With WC, we obtain for FeRu3Si4 [Im-3m] (remark: doubtful: the average over energy may be far from the value at the Fermi level itself, and can even change the other way) a density of states N(E) averaged over approximately E_F ± 0.4 eV of 0.236 states/eV per atom.
With r2SCAN, we obtain for Sb4SSe5 [C2/m] a ΔH_f of -0.21 eV per atom.
With PBEsol, we obtain for AlB2N3 [No. 115] a minimum optical phonon frequency ω_min at the Γ point (imaginary modes negative) of 189.2 cm-1.
Calculations on CuIr3 [No. 166] (lattice parameters set to Ir3Pt values) with MVS yield a density of states N(E) averaged over approximately E_F ± 0.2 eV of 0.770 states/eV per atom and an average electron speed at the Fermi level of 5.659 10⁵ m/s.
Calculations on In3BN2P2 [No. 6] with optB86b-vdW yield a density of states N(E) averaged over approximately E_F ± 0.2 eV of 0.075 states/eV per atom.
With MACE-MPA-0 (machine-learned potential), we obtain for Zr2PdCu3In2 [P-4m2] an incompressibility of 122 GPa.
With r2SCAN+D3(BJ)-ATM+SOC, we obtain for RbCl2 [No. 139] a ΔH_f of -1.60 eV per atom.
Calculations on HgZnSe2 [No. 65] with LDA yield a highest zone-center phonon frequency of the computed cell of 228.7 cm-1 and a HgSe–ZnSe mixing energy (P42/mnm endmembers as reference) of 15.29 meV per atom.